Computed values

We ran optB88-vdW//rev-vdW-DF2 on the reaction chain-C6* → 2 CCC* on Al/Rh-terminated RhAl(110) (chain-C6: a chain of bare carbon atoms) (remark: the same calculation in rev-vdW-DF2 missed its lab check; a much lower path may exist) and found that its activation barrier from the adsorbed reactant is 2.27 eV.
When Cl at the Σ5 (210)[001] symmetric tilt grain boundary in bcc Mo (with 1.13 solute atoms per square nanometre) is calculated with PBEsol (remark: the same calculation in r2SCAN missed its lab check), the segregation energy from its most stable site in bulk Mo (negative if bound) (most stable site) is -2.35 eV.